Calculated properties

| Compound | Space group | Case | Method | Result |
|---|---|---|---|---|
| cubic SnMg26Se27 | F-43m | - | the Bethe-Salpeter equation (on r²SCAN's bands) | binding energy of the lowest singlet exciton by the Bethe-Salpeter equation 0.330 eV; height of the lowest singlet exciton above the lowest triplet 531.2 meV |
| Mg3Zn12GeF32 | C2 | gap: HSE06 | the Bethe-Salpeter equation (on r²SCAN's bands) | binding energy of the lowest singlet exciton by the Bethe-Salpeter equation 0.833 eV; total oscillator strength of the first bright exciton 0.43 per nm³; best-polarised oscillator strength of the first bright exciton 1.3 per nm³; height of the lowest singlet exciton above the lowest triplet 916.4 meV |
| orthorhombic BiCs20As3S16F8 | Amm2 | - | the Bethe-Salpeter equation (on r²SCAN's bands) | binding energy of the lowest singlet exciton by the Bethe-Salpeter equation 1.516 eV; height of the lowest singlet exciton above the lowest triplet 305.6 meV |
| monoclinic TcMg16As7N24 | Pm | - | the Bethe-Salpeter equation (on r²SCAN's bands) | binding energy of the lowest singlet exciton by the Bethe-Salpeter equation 1.490 eV; height of the lowest singlet exciton above the lowest triplet 550.7 meV |